Computed values

Task: estimate the DFT-r2SCAN result for Nb3Ni3B2P in P-62m.
Answer: net magnetization 0.0 μB/atom

Task: estimate the DFT-r2SCAN result for MgV3O6 in R3.
Answer: net magnetization 0.5 μB/atom